Simulation summary

CuBSSe in I2_12_12_1, #24 was studied in r²SCAN, where its hole mass (harmonic mean over directions) equals 0.645 m_e. Within r²SCAN, GaAlIn2P2Sb2 in Cm, #8 is found to have a hole mass (harmonic mean over directions) of 0.151 m_e, a highest zone-centre vibration of the computed cell of 363.2 cm⁻¹ and an energy of mixing from InAlPSb and InGaPSb in the Cm structure of -6.745 meV/atom. Within r2SCAN+SOC, PdLaSb in F-43m, #216 is found to have a hole mass (harmonic mean over directions) of 0.166 m_e. Within DFT-LDA, Ag2SrS2 in I4/mmm, #139 (remark: doubtful) is found to have a hole mass (harmonic mean over directions) of 1.142 m_e. TaMg2N3 in C2/c, #15 was studied in optB86b-vdW, where its hole mass (harmonic mean over directions) equals 0.604 m_e. IrZrLiGe in F-43m, #216 was studied in MS2, where its hole mass (harmonic mean over directions) equals 0.632 m_e. ZnAgSO4F in C2/c, #15 was studied in r²SCAN (remark: doubtful), where its hole mass (harmonic mean over directions) equals 6.440 m_e. Within PBEsol+D3(BJ), Mg3BeSeTe2S in Cm, #8 (remark: doubtful) is found to have a hole mass (harmonic mean over directions) of 0.562 m_e. Within r²SCAN, AlGaInAs3 in Pmm2, #25 is found to have a hole mass (harmonic mean over directions) of 0.164 m_e. Within HSE, AgLi3Br3I in Cm, #8 (remark: doubtful) is found to have a hole mass (harmonic mean over directions) of 1.694 m_e. Within r2SCAN+D3(BJ), ZnYAsS in R-3m, #166 is found to have a hole mass (harmonic mean over directions) of 0.417 m_e. Within r2SCAN+D4, AgKF2 in P6_3/mmc, #194 is found to have a hole mass (harmonic mean over directions) of 5.630 m_e.